Computed values

r2SCAN+rVV10 run on NaAgPb2F6 in No. 146 (remark: without LO-TO splitting) finished: ω_max(Γ) = 337 cm-1
HSE06 hybrid DFT run on LiScZrO4 in Pnma finished: computed band gap Eg = 5.55 eV